Computed values

HSE06-D3//r2SCAN+rVV10 predicts that NiCp2 adsorbed on Si(100)-(2×1), with one OH and one H on each dimer, and every OH on the same side of the row (coverage 0.85 per nm², reacted: 2 of its C on 1 Si, inserted into a surface bond, and in the adsorbate 2 Ni-C bonds opened, and in the surface 1 Si-Si bond opened) (remark: not checked against measurements; other products may be lower) has an energy of reactive adsorption from the gas phase, negative for exothermic adsorption of -0.59 eV.

vdW-DF2 gives Hf(NMe2)4 adsorbed on bare RuO2(110) (coverage 0.85 per nm², reacted: its Hf on 3 O and 1 Ru, 2 of its N on 1 Ru, rearranged, and in the adsorbate 1 N-N bond formed) (remark: the same calculation in r2SCAN+rVV10 missed its lab check; other products may be lower) an energy of reactive adsorption from the gas phase, negative for exothermic adsorption of -3.50 eV.

HSE06-D3//r2SCAN+rVV10 gives WOCl4 on clean Ge(100)-p(2×2) with buckled dimers (coverage 0.78 per nm², reacted: split into WOCl3 (on Ge) and Cl (on Ge), 1 W-Cl bond opened) (remark: the same calculation in r2SCAN+rVV10 missed its lab check; other products may be lower) an energy of reactive adsorption from the gas phase, negative for exothermic adsorption of -2.93 eV.

HSE06-D3//r2SCAN+rVV10 gives AlMe2Cl adsorbed on bare β-Si3N4(10-10) (coverage 0.76 per nm², reacted: split into AlCH3 (on N), CH3 (on Si) and Cl (on Si), 1 Al-C and 1 Al-Cl bonds opened) (remark: not checked against measurements; counts from the monomer, though the vapour can be largely dimers) an energy of reactive adsorption from the gas phase, negative for exothermic adsorption of -7.71 eV.